DFT results

DD-PBE0 on HSE06 geometries predicts that a vacancy in Si-I (charge +1, spin 1/2, about D2d symmetry, nucleus: Si with 3 Si at 2.34 to 2.40 Å, with the most spin, mean of 4 alike) (remark: the ground state is unsure; may not be the lowest state of this charge; not fully relaxed; not the lowest state that a search found) has an integrated spin magnetization in the atom's Voronoi volume of 0.145 electrons.